Computed values

NbW6 (space group C2/m)
functional: DFT (PBE)
density of states within about 0.2 eV of the Fermi energy: 0.380 states/eV per atom

(100)-oriented CaBe2Ge2 surface (space group P4/nmm), 12.1 Å thick film
functional: r²SCAN+D3(BJ)
density of states within about 0.2 eV of the Fermi energy: 0.189 states/eV per atom

(11-20)-oriented ReRu surface (space group R-3m), 6.8 Å thick film
functional: LDA (VWN)
density of states within about 0.2 eV of the Fermi energy: 1.010 states/eV per atom

(010)-oriented RuCo5Ni surface (space group Cm), 5.1 Å thick film
functional: DFT (PBE)
density of states within about 0.2 eV of the Fermi energy: 1.425 states/eV per atom
spin polarization ratio near the Fermi energy: -36.87 %
maximum spin magnetic moment on a single atom: 1.924 μ_B

TiTaSi2 (space group Immm), (100) surface, 7.1 Å film
functional: DFT (PBEsol)
density of states within about 0.2 eV of the Fermi energy: 0.647 states/eV per atom

PdSn (space group Pnma), (001) surface, 9.4 Å film
functional: r²SCAN+SOC
density of states within about 0.2 eV of the Fermi energy: 0.506 states/eV per atom

B2CTe (space group P3m1), free-standing 2D crystal, 2-layer slab
functional: r2SCAN meta-GGA
remark: doubtful: differences from other cells or methods may come from unequal k-meshes, smearings or other settings
density of states within about 0.2 eV of the Fermi energy: 0.239 states/eV per atom

(100)-oriented ordered W0.5Mo0.5Si2 surface (space group C2/m), 11.7 Å thick film
functional: DFT (PBE)
density of states within about 0.2 eV of the Fermi energy: 0.388 states/eV per atom